DFT results

At the one-shot HSE06 on r2SCAN+rVV10 orbitals and geometries level, an isolated GeO2(110) slab of 3 cation planes built from the α-PbO2-like Pbcn phase (indexing cell: 4.3 × 5.3 × 4.8 Å, adsorbates: none) (remark: this method missed its lab check; the k-mesh can miss a band edge) shows a bulk-referenced ionization potential (average of the two surfaces) of 9.11 eV.
According to ωB97M-V/C-PCM//B3LYP-D4, the breaking of the Ge-O bond in a cluster model of GeO2, GeF3-OGe(OH)3, on reaction with F⁻ in the aqueous phase (with 3 extra explicit water molecules and 1 M etchant, via an associative route) (remark: this method missed its lab check) has a ΔG_RC relative to isolated reactants (T = 25 °C) of 9.8 kJ/mol, a G_rel of the 1st intermediate (adduct, T = 25 °C, referenced to separated reactants) of -78.0 kJ/mol, a ΔG_TS2 relative to the free reactants (Ge-O bond forming, T = 25 °C) of -79.0 kJ/mol, a Gibbs free energy of the second intermediate (adduct) relative to the separated reactants at 25 °C of -102.4 kJ/mol, a ΔG‡ of TS3 (step with 3 H transfers) with respect to the separated reactants at 25 °C of -61.0 kJ/mol and a Gibbs free energy of the third intermediate (adduct) relative to the separated reactants at 25 °C of -87.9 kJ/mol.
At the B2GP-PLYP-D3(BJ)//ωB97X-D3(BJ) level, the gas-phase dissociative electron attachment e⁻ + Zn(NEtMe)2 → Zn(NEtMe)⁻ + NEtMe (remark: not checked against measurements) shows a 0 K thermochemical threshold energy of 1.76 eV.
According to PBEsol + Boltzmann transport with a constant mean free path, ordered Mg0.75Hg0.25 (space group R32, no. 155) (geometry optimized at the r²SCAN level) (remark: the same calculation in r2SCAN missed its lab check; the mean Hall coefficient's sign depends on the scattering that is assumed) has an ordinary Hall coefficient R_0 at 295 K in a weak field parallel to a (negative for electron-like carriers) of 0.264 ×10⁻¹⁰ m³/C, a 295 K low-field ordinary Hall coefficient (B along c, electrons negative, holes positive) of -0.729 ×10⁻¹⁰ m³/C and a low-field ordinary Hall constant at 295 K, averaged over field directions (positive if hole-like) of -0.067 ×10⁻¹⁰ m³/C.
At the r2SCAN+rVV10 level, a short-circuited metal-ferroelectric-metal capacitor of P4mm PbTiO3(001) with SrO-terminated SrRuO3(001) as the metal (17 cation planes thick, ending in TiO2, cubic perovskite SrRuO3 strained to fit the film, abrupt single-domain model, with Hf in place of all the outermost cations at its top interface, polarized away from the top interface) (remark: not checked against measurements; sensitive to spin; carriers spilled into the film in r2SCAN+rVV10, so barriers and fields reflect a pinned band edge, not the interface) shows an out-of-plane electric field in the film (negative when opposite to the polarization) of -4.3 MV/cm.
According to DFT-HSE06, an Al_Si center in 4H-silicon carbide (charge-state-specific ground-state geometry) (remark: not checked against measurements) has a trace of the relaxation volume tensor for q = -1, E_F at the VBM of 3.8 Å³, a relaxation volume of the defect with charge -1, electron chemical potential at the CBM of 3.4 Å³, a ∂E^f/∂ε_biax, (001) plane, tensile ε > 0, q = -1, E_F = VBM of -68 meV/% and a first derivative of the defect formation energy with respect to tensile strain, [100] uniaxial stress, q = -1, Fermi level pinned at the top of the valence band of -27 meV/%.
At the rev-vdW-DF2 on r2SCAN+rVV10 geometries level, Ru single atom on defective free-standing 1H-MoS2 monolayer with a four-atom vacancy (1 Mo + 3 neighbouring S) cut from the upper side (remark: not checked against measurements; assumes that the spin changes freely; leaving the opening costs more) shows a top-to-bottom penetration barrier (E_b) from the as-landed adsorbed state of 0.83 eV and a bottom-to-top penetration barrier (E_b) from the as-landed adsorbed state of 0.00 eV.
According to ωB97M-V//ωB97X-D3(BJ), the gas-phase dissociative electron attachment e⁻ + SiMeF3 → SiMeF2⁻ + F (remark: not checked against measurements) has a 0 K thermochemical threshold energy of 5.36 eV.
At the DFT-r2SCAN level, the fcc Au(111) / fcc Rh(111) junction (listed from the bottom up, matched at 13:16 surface cells, strained by up to 1.1%, each crystal's close-packed rows turned from the last one's by 14°) (remark: an idealized interface) shows an areal Bader charge density of the bottom Au of -0.8 e/nm² and an areal Bader charge density of the top Rh of 0.8 e/nm².
According to ωB97M-V//ωB97X-D3(BJ), the gas-phase dissociation Ga(NEt2)3 → Ga(NEt2)2 + NEt2 (remark: not checked against measurements) has a bond dissociation energy (BDE) at 0 K of 3.18 eV.
At the scalar-relativistic LDA level, the Ar–Hf pair (neutral atoms, isolated) (lowest-lying state found, measured from the free-atom dissociation limit) (remark: not checked against measurements; lacks spin-orbit coupling, which matters here) shows a pair potential V(r) at r = 1 Å of 137.0 eV, a pair potential V(r) at r = 1.1 Å of 90.49 eV, a pair potential V(r) at r = 1.2 Å of 59.97 eV, a pair potential V(r) at r = 1.3 Å of 40.35 eV, a pair potential V(r) at r = 1.4 Å of 27.34 eV and a pair potential V(r) at r = 1.5 Å of 18.53 eV.
According to G0W0 from r2SCAN + r2SCAN relaxation energies, an Au_Si center in alpha-silicon nitride (space group P31c, no. 159) (at the 6c position, 4 × N at ⟨d⟩ = 1.74 Å) (remark: spin-orbit coupling matters here, and is left out; less sure for a partly filled d or f shell; a charge may not be stable; the carriers may be the host's own; the host's gap may be too narrow; a doubtful quasiparticle; not converged with the cell's size; not checked against measurements) has a (+2/+1) CTL above the VBM of 0.27 eV.